First-principles data

grain-boundary Y in bcc Mo, S3 (111)[1-10] symmetric tilt boundary (segregation site: most compressed Mo, boundary area per solute atom = 0.69 nm²) was studied in DFT-r2SCAN (remark: this method missed its lab check), where its dopant or impurity segregation energy, bulk Mo substitutional site as zero (negative if trapped) equals 0.65 eV.